Simulation summary

Formula, Case, Functional, Remark, Shortest bond from adsorbate O to surface Zr [Å], "Shortest hydrogen bond (O-H···O, from the adsorbate's H to the acceptor) [Å]", Largest change in O-H bond length on adsorption [Å]
phenol adsorbed on bare monoclinic ZrO2(-111), "non-dissociative adsorption, θ = 0.75 nm⁻²", r²SCAN+rVV10, "at best metastable, as a reacted form is lower in r2SCAN+rVV10", 2.48, 1.66, 0.056